Computed values

1. Al_In + F near the interface of amorphous HfO2 on amorphous In2O3, 6.7 Å into the a-In2O3 from interface 1: TASK (remark: one site in one model; a metastable level in HSE06; the glass itself may hold the carrier; includes a wider rearrangement of the stack; involves a charge at which the stack's own anions bond to each other; the same calculation in HSE06 missed its lab check) Et − Ev (+1/0), a-In2O3 0.99 eV